When C11H7NO6 (space group P-1, triclinic) is calculated with r2SCAN+rVV10, the electrons per atom (filled shells, N 2p) is 1.9 and the band centre from the valence band top (filled shells, N 2p) is -7.96 eV.

We ran r2SCAN on MoAgTlO5 (space group C2/c, monoclinic) and found that its electrons per atom (filled shells, Tl 6s) is 0.8, its band centre from the valence band top (filled shells, Tl 6s) is -5.66 eV, its electrons per atom (filled shells, Tl 6p) is 0.7, its band centre from the valence band top (filled shells, Tl 6p) is -4.02 eV, its electrons per atom (filled shells, Ag 4d) is 9.8 and its band centre from the valence band top (filled shells, Ag 4d) is -1.55 eV.

When Rb2B10O14(OH)4·H2O (space group P-1, triclinic) is calculated with r2SCAN, the electrons per atom (filled shells, Rb 4p) is 6.0, the band centre from the valence band top (filled shells, Rb 4p) is -7.74 eV, the electrons per atom (filled shells, H 1s) is 0.4, the band centre from the valence band top (filled shells, H 1s) is -6.20 eV, the electrons per atom (filled shells, B 2p) is 1.1 and the band centre from the valence band top (filled shells, B 2p) is -4.63 eV.

When SnMnSc (space group P-62m, hexagonal) is calculated with r2SCAN, the electrons per atom (filled shells, Sc 3d) is 1.9, the band centre from the Fermi level (filled shells, Sc 3d) is -1.83 eV, the electrons per atom (filled shells, Mn 3d) is 5.6, the band centre from the Fermi level (filled shells, Mn 3d) is -3.24 eV, the electrons per atom (filled shells, Sn 5s) is 1.4 and the band centre from the Fermi level (filled shells, Sn 5s) is -8.25 eV.

We ran r2SCAN+rVV10 on LiNa2IBr6 (space group P1, triclinic) and found that its electrons per atom (filled shells, I 5p) is 4.2, its electrons per atom (filled shells, Br 4p) is 5.5 and its band centre from the valence band top (filled shells, Br 4p) is -1.60 eV.

When Ga7ZnAg4 (space group P-3m1, trigonal) is calculated with r2SCAN, the electrons per atom (filled shells, Ga 4p) is 2.2 and the band centre from the Fermi level (filled shells, Ga 4p) is -4.04 eV.

We ran r2SCAN on RhRuTiMg (space group F-43m, cubic) and found that its electrons per atom (filled shells, Ti 3d) is 2.7, its band centre from the Fermi level (filled shells, Ti 3d) is -2.18 eV, its electrons per atom (filled shells, Ru 4d) is 7.7, its band centre from the Fermi level (filled shells, Ru 4d) is -1.87 eV, its electrons per atom (filled shells, Rh 4d) is 8.5 and its band centre from the Fermi level (filled shells, Rh 4d) is -2.61 eV.

When Al3ZnSc6 (space group P21/m, monoclinic) is calculated with r2SCAN, the electrons per atom (filled shells, Sc 3d) is 1.9, the band centre from the Fermi level (filled shells, Sc 3d) is -1.34 eV, the electrons per atom (filled shells, Zn 3d) is 9.9, the band centre from the Fermi level (filled shells, Zn 3d) is -7.21 eV, the electrons per atom (filled shells, Al 3p) is 2.6 and the band centre from the Fermi level (filled shells, Al 3p) is -2.21 eV.

When AlZnCa (space group Pnma, orthorhombic) is calculated with r2SCAN, the electrons per atom (filled shells, Zn 3d) is 10, the band centre from the Fermi level (filled shells, Zn 3d) is -7.36 eV, the electrons per atom (filled shells, Al 3p) is 3.3 and the band centre from the Fermi level (filled shells, Al 3p) is -2.01 eV.

When Ga2Rh4FeMg (space group P4/mmm, tetragonal) is calculated with r2SCAN, the electrons per atom (filled shells, Fe 3d) is 6.4, the band centre from the Fermi level (filled shells, Fe 3d) is -3.85 eV, the electrons per atom (filled shells, Rh 4d) is 8.5, the band centre from the Fermi level (filled shells, Rh 4d) is -2.67 eV, the electrons per atom (filled shells, Ga 4s) is 1.2 and the band centre from the Fermi level (filled shells, Ga 4s) is -7.40 eV.

We ran r2SCAN on GaCsHP3O10 (space group Pca21, orthorhombic) and found that its electrons per atom (filled shells, H 1s) is 0.4, its band centre from the valence band top (filled shells, H 1s) is -7.28 eV, its electrons per atom (filled shells, P 3p) is 1.1, its band centre from the valence band top (filled shells, P 3p) is -5.42 eV, its electrons per atom (filled shells, O 2p) is 5.0 and its band centre from the valence band top (filled shells, O 2p) is -2.82 eV.

We ran r2SCAN+rVV10 on YLa4As5 (space group I4/m, tetragonal) and found that its electrons per atom (filled shells, As 4p) is 4.0 and its band centre from the Fermi level (filled shells, As 4p) is -1.70 eV.